Calculated properties

product complex of the gas-phase ligand exchange Cu(iPr-amd) + BCl3 → CuCl + BCl2N(C(CH3)(NCH(CH3)2))(CH(CH3)2), singlet; iPr-amd: N,N'-diisopropylacetamidinate; ωB97X-D3(BJ); length of the Cu–N bond that is cleaved in the reaction: 2.81 Å; copper-nitrogen bond order from Mayer analysis for the bond that the reaction breaks: 0.00; length of the B–Cl bond that is cleaved in the reaction: 4.59 Å; boron-chlorine bond order from Mayer analysis for the bond that the reaction breaks: 0.00; copper–chlorine distance for the bond that the reaction forms: 2.12 Å; Mayer bond order (MBO) of the Cu–Cl bond created during the reaction: 0.86